DFT results

isolated slab with 6 metal-atom layers built from bulk ferroelectric Pca21 ZrO$_2$ in the (100) orientation, polar axis c, 1×2 cell, bare, doped with 1 Ba for Zr and 1 O vacancy per 51 Å² cell, dopants in the outermost cation layer by LDA on r²SCAN+rVV10 geometries (remark: the same calculation in r2SCAN+rVV10 missed its lab check; the doped film is only metastable) => Ba segregation energy relative to the film center, negative if favourable -2.693 eV per Ba